DFT-r2SCAN gives Sc at the Σ13 (431)[-111] symmetric tilt grain boundary in bcc Mo (area per solute atom of 1.01 nm²) (remark: this method missed its lab check) an energy change on moving the solute from a substitutional site in bulk Mo to the most stable segregation site of -0.73 eV.

RPBE predicts that Mg at the Mo(110)/TaN(0001) coincidence interface with N-terminated WC-type TaN (Γ = 1/1.05 atoms/nm², 15:14 interface supercell, twisted by 0.4°, TaN lattice strained 1.4% and -0.7%) (remark: not checked against measurements; an idealized interface, with no sites tried inside the TaN) has an energy change on moving the solute from a substitutional site in bulk Mo to the most stable segregation site of -1.04 eV.

DFT-PBEsol predicts that In at the coincidence interface of Mo(110) with Si-terminated 3C-SiC(111) (one solute atom per 0.84 nm², matched at 6:5 surface cells, rotated by 19.5°, SiC strained by 2.3% and 0.2%) (remark: not checked against measurements; an idealized interface, with no sites tried inside the SiC) has an energy change on moving the solute from a substitutional site in bulk Mo to the most stable segregation site of -0.10 eV.

DFT-PBEsol gives chromium at the coincidence-lattice interface of molybdenum (110) with the (0001) face of β-phase Si3N4 (Γ = 1/1.05 atoms/nm², 15:2 interface supercell, twisted by 19.5°, Si3N4 lattice strained 3.6% and 1.5%) (remark: not checked against measurements; an idealized interface, with no sites tried inside the Si3N4) an energy change on moving the solute from a substitutional site in bulk Mo to the most stable segregation site of -0.32 eV.

DFT-r2SCAN gives interfacial Sn at coincident Mo(110)/w-AlN(000-1) (N-terminated) (on the most open Mo position, 1 solute per 0.84 nm², 6:5 surface-cell ratio, 19.5° in-plane rotation, AlN under 1.4% and -0.6% strain) (remark: not checked against measurements; an idealized interface, with no sites tried inside the AlN) a segregation energy from substitutional solution in bulk molybdenum (negative when the solute is bound) of 0.07 eV.

DFT-r2SCAN predicts that Ni at the coincidence interface of Mo(110) with bcc Ta(110) (one solute atom per 0.63 nm², matched at 9:8 surface cells, rotated by 19.5°, Ta strained by 1.1% and 1.1%) (remark: not checked against measurements; an idealized interface, with no sites tried inside the Ta; an atom of the conductor has entered the other material) has an energy change on moving the solute from a substitutional site in bulk Mo to the most stable segregation site of -1.29 eV.

DFT-PBEsol gives Mn at the coincidence interface of Mo(110) with N-terminated TiN(111) (one solute atom per 0.98 nm², matched at 14:13 surface cells, rotated by 0.8°, TiN strained by 0.2% and -2.7%) (remark: not checked against measurements; an idealized interface, with no sites tried inside the TiN) an energy change on moving the solute from a substitutional site in bulk Mo to the most stable segregation site of -0.05 eV.

DFT-r2SCAN gives Ru at the coincidence interface of Mo(110) with Ru(0001) (substituting on the most open Mo site, one solute atom per 1.05 nm², matched at 15:16 surface cells, rotated by 24.7°, Ru strained by 3% and 0.9%) (remark: not checked against measurements; an idealized interface, with no sites tried inside the Ru) a segregation energy from substitutional solution in bulk molybdenum (negative when the solute is bound) of -0.34 eV.

DFT-PBEsol predicts that Y segregant at the Al-terminated Mo(110)/α-Al2O3(0001) coincidence interface (Γ = 1/0.77 atoms/nm², 11:4 interface supercell, twisted by 7.1°, Al2O3 lattice strained 2.4% and -3.9%) (remark: not checked against measurements; an idealized interface, with no sites tried inside the Al2O3; the cell's two interfaces act on each other across the thin layer) has an energy change on moving the solute from a substitutional site in bulk Mo to the most stable segregation site of -3.17 eV.